| compound | symmetry | theory | remark | enthalpy of mixing ΔH_mix from the Ama2 end members Hg₂SnSiP₄ and Cd₂SnSiP₄ [meV/atom] |
|---|---|---|---|---|
| CdHg₃P₈Si₂Sn₂ | No. 5 | PBE0 | doubtful: it includes the strain energy of another functional's geometry | 0.571 |